Q: What does r2SCAN+rVV10 give for the (11-20) surface of NiCuAl2 [R3m] (6.8 Å film)?
A: The electron work function is 4.3 eV.

Task: estimate the PBEsol result for a (110)-oriented slab of TiRhAs (film thickness ~8 Å, plane indexed on the ordered lattice, Bi replacing the outermost As atoms).
Answer: electron work function 4.2 eV

Task: estimate the PBEsol result for the (110) surface of tetragonal CoPt₂Pd₂ [I4/mmm] (7.6-Å-thick slab).
Answer: electron work function 5.3 eV

Q: What does HSE06 give for a (10-11) film of IrRh2In4 (about 8 Å thick (on the ordered crystal's own axes), with Ga for the outermost In)?
A: The electron work function is 4.3 eV.

Task: estimate the MS1 result for a (100)-oriented slab of PdAg₃ (~12 Å thick ({0001} of the parent hexagonal lattice)).
Answer: electron work function 4.6 eV

Q: What does LDA give for the (110) surface of Sc5Ru4Au [P4/mmm] (9.1 Å film)?
A: The electron work function is 4.3 eV.

Task: estimate the LDA result for the (001) surface of monoclinic IrSbAs [P2₁/c] (14.7-Å-thick slab).
Answer: electron work function 4.9 eV

Q: What does PBEsol give for the (111) surface of cubic Ti₃Te [Pm-3m] (14.1-Å-thick slab)?
A: The electron work function is 3.9 eV.

Task: estimate the LDA result for an isolated sheet of monoclinic TaW₂S₃Se₃ [Cm] (3-layer-thick film) (remark: doubtful).
Answer: electron work function 5.5 eV

Q: What does r2SCAN give for the (11-20) surface of rhombohedral Ba₂Pd₆CuP [R-3m] (10.2-Å-thick slab)?
A: The electron work function is 3.6 eV.

Task: estimate the HSE06 result for the (001) surface of monoclinic NiCu₂Sn₄ [C2/m] (10.3-Å-thick slab).
Answer: electron work function 4.3 eV

Task: estimate the r2SCAN+SOC result for the (11-20) surface of trigonal RhPd [P3m1] (6.8-Å-thick slab).
Answer: electron work function 4.7 eV

Q: What does LDA give for the (10-10) surface of rhombohedral Ti₅Si [R32] (8.6-Å-thick slab)?
A: The electron work function is 3.4 eV.

Q: What does HSE06 give for the (101) surface of ThAsS [P4/nmm] (14.3 Å film) (remark: doubtful)?
A: The electron work function is 3.8 eV.

Task: estimate the r2SCAN result for the (100) surface of double perovskite Ba₂CaReO₆ [I4/m] (5.9-Å-thick slab).
Answer: electron work function 2.3 eV

Q: What does v2-sregTM give for the (001) surface of BaPd4B [Pnma] (11.9 Å film)?
A: The electron work function is 3.0 eV.

Task: estimate the r2SCAN result for the (100) surface of ScPd2In7 [I4/mmm] (9.0 Å film).
Answer: electron work function 4.4 eV

Task: estimate the r2SCAN result for the (11-20) surface of hexagonal Hf₄ZnAlN₂ [P-6m2] (8.0-Å-thick slab).
Answer: electron work function 3.2 eV

Q: What does HSE06 give for the (100) surface of TaRu2Ge [I4/mmm] (4.1 Å film)?
A: The electron work function is 4.3 eV.

Task: estimate the HISS result for the (001) surface of monoclinic HfZrCoAs [P2₁/m] (14.0-Å-thick slab).
Answer: electron work function 2.5 eV

Q: What does HSE06 give for the (110) surface of monoclinic Mn₂TiS₄ [C2/m] (9.4-Å-thick slab) (remark: doubtful)?
A: The electron work function is 5.2 eV.

Q: What does PBEsol give for the (010) surface of orthorhombic AgInTiS₃ [Cmcm] (7.6-Å-thick slab)?
A: The electron work function is 4.5 eV.

Task: estimate the LDA result for the (001) surface of anti-B-sesquioxide-type Mg₃N₂ (10.6-Å-thick slab).
Answer: electron work function 3.8 eV

Q: What does LDA give for the (001) surface of tetragonal SrIr₄Ga₂Ge₄ [I-42m] (4.5-Å-thick slab)?
A: The electron work function is 4.9 eV.

Task: estimate the LDA result for the (001) surface of monoclinic V₅Se₂S₂ [C2/m] (12.9-Å-thick slab).
Answer: electron work function 4.0 eV

Q: What does r2SCAN give for the (100) surface of tetragonal Mg₅In₂Ga [I4/mmm] (11.1-Å-thick slab)?
A: The electron work function is 3.8 eV.

Task: estimate the r2SCAN+D3(BJ)-ATM result for the (001) surface of orthorhombic TaRhP [Pnma] (14.3-Å-thick slab).
Answer: electron work function 4.4 eV

Task: estimate the HISS result for the (101) surface of Nb5IrRh4 [P4/mmm] (5.6 Å film).
Answer: electron work function 3.8 eV

Task: estimate the r2SCAN result for the (110) surface of tetragonal TaRu₅Si₄ [P4/mmm] (4.1-Å-thick slab).
Answer: electron work function 4.7 eV

Q: What does AM05 give for the (11-20) surface of hexagonal Nb₄AlC₂As [P-6m2] (8.0-Å-thick slab)?
A: The electron work function is 3.5 eV.

Q: What does HSE12s give for a (010)-oriented slab of CaIr₂B₂ (ca. 9 Å thick, outermost calcium exchanged for magnesium)?
A: The electron work function is 5.0 eV.

Q: What does HSE12s give for the (001) surface of monoclinic Fe₃Pt₄Ni₂ [C2/m] (7.6-Å-thick slab)?
A: The electron work function is 4.0 eV.